First-principles data

ordered Ba₀.₅Ca₀.₅SnO₃ (space group Fm3̄m, cubic) by PW91 → formation energy from the elements -2.15 eV per atom
Ga2Al3As4Sb (space group R3m) by PBE → formation energy from the elements -0.34 eV per atom
ordered NiSi₀.₅Ge₀.₅ (space group Pmc2₁, orthorhombic) by PBEsol → formation energy from the elements -0.47 eV per atom
ordered Mg₀.₅Zn₀.₅SnO₃ (space group R3, rhombohedral) by PBE (remark: doubtful: it includes the strain energy of another functional's geometry) → formation energy from the elements -1.78 eV per atom
LuNi2Ge2 (space group I4/mmm) by MACE-MPA-0 (machine-learned potential) → formation energy from the elements -0.65 eV per atom
GaAlPAs (space group P3m1) by LDA (remark: doubtful: it includes the strain energy of another functional's geometry) → formation energy from the elements -0.44 eV per atom
AgMg₃ (space group P6₃/mmc, hexagonal) by PBEsol → formation energy from the elements -0.13 eV per atom
ZrTi3S5O3 (space group Amm2) by PBE → formation energy from the elements -1.83 eV per atom
hexagonal BaVSe₃ by r2SCAN+rVV10 (remark: doubtful: it includes the strain energy of another functional's geometry) → formation energy from the elements -1.45 eV per atom
ordered Mg₀.₅Cd₀.₅Se (space group P6₃mc, hexagonal) by PBE → formation energy from the elements -0.93 eV per atom
Mn₂FeSn (space group Ama2, orthorhombic) by LDA (remark: doubtful: it includes the strain energy of another functional's geometry) → formation energy from the elements 0.13 eV per atom
W5Re2 (space group C2/m) by PBEsol → formation energy from the elements 0.08 eV per atom
ordered In₀.₅Ga₀.₅S (space group R3m, rhombohedral), two-dimensional crystal, 1 layer by LDA → formation energy from the elements -0.61 eV per atom
Ni8Ge5Si3 (space group Pm) by PW91 (remark: doubtful: it includes the strain energy of another functional's geometry) → formation energy from the elements -0.36 eV per atom
TiV₃Pd₄Si₄ (space group Pm, monoclinic) by SevenNet-l3i5 (machine-learned potential) → formation energy from the elements -0.59 eV per atom
α-Nb₂C (space group Pnma, orthorhombic) by PET-OMAD-S (machine-learned potential) → formation energy from the elements -0.56 eV per atom; vs measured: Nb2C (phase not stated): formation enthalpy = -45.4 kcal/mol (298 K)
Y₉Sc₂InN₁₂ (space group C2/m, monoclinic) by PET-OMAD-S (machine-learned potential) → formation energy from the elements -1.72 eV per atom
AgGaTe₂ (space group I4̄2d, tetragonal) by PW91 → formation energy from the elements -0.25 eV per atom; vs measured: formation enthalpy = -140.2 kJ/mol, or -0.3633 eV/atom
ZrSn₃Se₈ (space group P3̄m1, trigonal) by PBE+D3(BJ) → formation energy from the elements -0.57 eV per atom
Cs₂GeCS (space group P6̄m2, hexagonal) by MACE-MPA-0 (machine-learned potential) → formation energy from the elements 0.40 eV per atom
BiCrS₂Br₂ (space group Pmm2, orthorhombic) by SevenNet-l3i5 (machine-learned potential) (remark: doubtful: it includes the strain energy of another functional's geometry) → formation energy from the elements -0.62 eV per atom
Li8SiGeO8 (space group Amm2) by MS2 (remark: doubtful: it includes the strain energy of another functional's geometry) → formation energy from the elements -2.17 eV per atom
Ta₂Si (space group I4/mcm, tetragonal) by LDA → formation energy from the elements -0.58 eV per atom; vs measured: formation enthalpy = -125.6 kJ/mol, or -0.4339 eV/atom (298 K)
TiWAl₃Sn (space group Fdd2, orthorhombic) by revTPSS (remark: doubtful: it includes the strain energy of another functional's geometry) → formation energy from the elements 0.06 eV per atom
ordered LiTa₀.₂₅Nb₀.₇₅O₃ (space group R3, rhombohedral) by r²SCAN → formation energy from the elements -2.89 eV per atom
AgGaO₂ (space group P3m1, trigonal) by SevenNet-0 (machine-learned potential) → formation energy from the elements -0.97 eV per atom
Cs₂LiSbI₅Br (space group Pm, monoclinic) by PBE → formation energy from the elements -1.14 eV per atom
Sr₂TiSnO₆ (space group I4/m, tetragonal) by SevenNet-l3i5+D3(BJ) (machine-learned potential) → formation energy from the elements -2.79 eV per atom
ordered Hf₀.₅Zr₀.₅O₂ (space group P2₁/m, monoclinic) by PBE → formation energy from the elements -3.45 eV per atom
ordered Si₀.₇₅Ge₀.₂₅O₂ (space group C2/m, monoclinic) by PBE (remark: doubtful: it includes the strain energy of another functional's geometry) → formation energy from the elements -2.34 eV per atom
NbVO5 (space group Cc) by r²SCAN (remark: doubtful: it includes the strain energy of another functional's geometry) → formation energy from the elements -2.70 eV per atom
NbW2S6 (space group Cm) by PBE+D3(BJ) → formation energy from the elements -1.04 eV per atom